Within r²SCAN, Cu substituting for Ag in MgY2Ag (Fm-3m) (1 in 8) is found to have an electronic DOS in a window of about ±0.4 eV centered on the Fermi energy of 0.886 states/eV per atom. orthorhombic AgAu4Cu2 (Pbam, orthorhombic) was studied in r²SCAN, where its electronic DOS in a window of about ±0.4 eV centered on the Fermi energy equals 0.294 states/eV per atom. A neutral S-site vacancy (next to 3 W) in rhombohedral S2Se2TaW (R3m, rhombohedral) (24-atom cell) was studied in HSE, where its electronic DOS in a window of about ±0.4 eV centered on the Fermi energy equals 0.291 states/eV per atom. B incorporated on the C sublattice (next to 2 Al) in tetragonal Al3C4Y5 (P4/mbm, tetragonal) (6.25% B) was studied in DFT-LDA, where its electronic DOS in a window of about ±0.4 eV centered on the Fermi energy equals 0.350 states/eV per atom.